Formula & Symmetry & Theory & Remark & Result \\
\hline
NbTaAl2O8 & P2, no. 3 & MACE-MPA-0 (machine-learned potential) & - & Voigt–Reuss–Hill shear modulus 85.86 GPa; Young's modulus (Voigt–Reuss–Hill average) 224.3 GPa; Voigt-Reuss-Hill Poisson ratio ν_VRH 0.306; aggregate compressional wave velocity VP 7.123 km s⁻¹; polycrystalline transverse sound velocity 3.765 km s⁻¹; Debye temperature from elastic constants 573.8 K \\
ordered MgS0.2Se0.8 & R3m, no. 160 & AM05 & doubtful: it includes the strain energy of another functional's geometry & enthalpy of formation -1.20 eV per atom \\